Simulation summary

We ran transition-state theory on r2SCAN+rVV10 on the reaction Si(OH)(OtBu)3 → C12H27O4Si* + H* (by O-H scission, opening one of the surface's Si-O bonds; Si(OH)(OtBu)3 = tris(tert-butoxy)(hydroxy)silane) on amorphous SiO₂ with 4.1×10¹⁴ OH/cm² (1.45 nm² supercell, gas pressure 10 Pa) (remark: this method missed its lab check on sticking probabilities; one patch of a glass that a learned potential made; the product can fall back, so it assumes a further step that takes 1 s; the slab has a lower form) and found that its log10 of the net rate per site in s⁻¹ at 150 °C, ignoring competing reactions is -1.6, its log10 of the net rate per site in s⁻¹ at 250 °C, ignoring competing reactions is -2.0, its log10 of the net rate per site in s⁻¹ at 350 °C, ignoring competing reactions is -4.3 and its log10 of the net rate per site in s⁻¹ at 450 °C, ignoring competing reactions is -5.9.
When the reaction [C2H3O2]* + Mo(CO)6 → [C2H3O2]Mo(CO)5* + CO at a full inhibitor layer of acetic acid (bound by AcOH + OH* → C2H3O2* + H2O; 5.4 per nm²) on amorphous Al₂O₃ with 7.2×10¹⁴ OH/cm² (1.11 nm² supercell, gas pressure 10 Pa) is calculated with transition-state theory on r2SCAN+rVV10 (remark: not checked against measurements; one patch of a glass that a learned potential made; the reference layer relaxed to a lower form; the slab has a lower form; with estimated vibrations), the log10 of the net rate per site in s⁻¹ at 150 °C, ignoring competing reactions is -8.9, the log10 of the net rate per site in s⁻¹ at 250 °C, ignoring competing reactions is -7.1 and the log10 of the net rate per site in s⁻¹ at 350 °C, ignoring competing reactions is -5.8.
We ran transition-state theory on rev-vdW-DF2//r2SCAN+rVV10 on the reaction [C4H11O3P]* + Ru(PhEt)(Et-chd) → [C4H11O3P]Ru(PhEt)* + Et-chd (Ru(PhEt)(Et-chd) = (1-ethyl-1,4-cyclohexadiene)(ethylbenzene)ruthenium) at a full inhibitor layer of butylphosphonic acid (bound by BuPO3H2 → PC4H10O3* + ½ H2; 5.7 per nm²) on clean Ru(0001) (1.57 nm² supercell, gas pressure 10 Pa) (remark: not checked against measurements; crowded by its periodic images; from a constrained structure, not a true saddle; its electronic state is in doubt; the final products' energy is unknown; the reference layer relaxed to a lower form; with estimated vibrations) and found that its log10 of the net rate per site in s⁻¹ at 150 °C, ignoring competing reactions is -76.9, its log10 of the net rate per site in s⁻¹ at 250 °C, ignoring competing reactions is -62.3 and its log10 of the net rate per site in s⁻¹ at 350 °C, ignoring competing reactions is -52.3.
We ran transition-state theory on rev-vdW-DF2//r2SCAN+rVV10 on the reaction N-H* + RuCpEt(CO)2 → N-RuEt(CO)2* + CpH (RuCpEt(CO)2 = dicarbonyl(cyclopentadienyl)(ethyl)ruthenium) on amorphous Si₃N₄ surface with 4.3 NH₂ nm⁻² and 4.3 NH nm⁻² (1.16 nm² supercell, gas pressure 10 Pa) (remark: this method missed its lab check on sticking probabilities; a higher saddle may lie on the way; its edge-sharing tetrahedra may be unusually reactive; one patch of a glass that a learned potential made; the slab has a lower form) and found that its log10 of the net rate per site in s⁻¹ at 150 °C, ignoring competing reactions is -11.6, its log10 of the net rate per site in s⁻¹ at 250 °C, ignoring competing reactions is -9.8, its log10 of the net rate per site in s⁻¹ at 350 °C, ignoring competing reactions is -8.4 and its log10 of the net rate per site in s⁻¹ at 450 °C, ignoring competing reactions is -7.5.
We ran transition-state theory on rev-vdW-DF2//r2SCAN+rVV10 on the reaction HfCl4 → HfCl3* + Cl* on HfO₂ (amorphous, bare surface) (1.19 nm² supercell, gas pressure 10 Pa) (remark: this method missed its lab check on sticking probabilities; an unconfirmed saddle; one patch of a glass that a learned potential made; other bonds change too; the adsorbed molecule has a nearly broken bond; the product can fall back, so it assumes a further step that takes 1 s; with estimated vibrations) and found that its log10 of the net rate per site in s⁻¹ at 150 °C, ignoring competing reactions is 3.1, its log10 of the net rate per site in s⁻¹ at 250 °C, ignoring competing reactions is 2.6, its log10 of the net rate per site in s⁻¹ at 350 °C, ignoring competing reactions is 2.2 and its log10 of the net rate per site in s⁻¹ at 450 °C, ignoring competing reactions is 1.9.
We ran transition-state theory on rev-vdW-DF2//r2SCAN+rVV10 on the reaction Si(nBu)(OH)3 → Si(nBu)(OH)2* + OH* (Si(nBu)(OH)3 = butyltrihydroxysilane) on bare TiN(100) (1.16 nm² cell, gas at 10 Pa) (remark: this method missed its lab check on sticking probabilities; the product can fall back, so it assumes a further step that takes 1 s; with estimated vibrations) and found that its log10 of the net rate per site in s⁻¹ at 150 °C, ignoring competing reactions is -3.3, its log10 of the net rate per site in s⁻¹ at 250 °C, ignoring competing reactions is -3.6, its log10 of the net rate per site in s⁻¹ at 350 °C, ignoring competing reactions is -5.5 and its log10 of the net rate per site in s⁻¹ at 450 °C, ignoring competing reactions is -6.9.
We ran transition-state theory on optB88-vdW//r2SCAN+rVV10 on the reaction HfCl4 → HfCl3* + Cl* at a full inhibitor layer of butylphosphonic acid (bound by BuPO3H2 → PC4H10O3* + ½ H2; 5.4 per nm²) on clean W(110) (1.48 nm² supercell, gas pressure 10 Pa) (remark: not checked against measurements; from a constrained structure, not a true saddle; includes a rearrangement of the surface; the inhibitors move aside, over an unknown barrier; the product can fall back, so it assumes a further step that takes 1 s; the top may be a constrained point on the way into the layer; with estimated vibrations) and found that its log10 of the net rate per site in s⁻¹ at 150 °C, ignoring competing reactions is -18.0, its log10 of the net rate per site in s⁻¹ at 250 °C, ignoring competing reactions is -14.7 and its log10 of the net rate per site in s⁻¹ at 350 °C, ignoring competing reactions is -12.7.